Computed values

## MgO (magnesia) (space group Fm3̄m), O monovacancy, charge +1, spin 1/2, about Oh symmetry, nucleus: Mg with 6 O at 2.09 to 2.14 Å, 2.91 Å from the atom with the most spin, mean of 24 alike
DD-PBE0 on HSE06 geometries results
²⁵Mg nuclear quadrupole coupling constant: 1.07 MHz
local spin population from Voronoi analysis: 0.001 electrons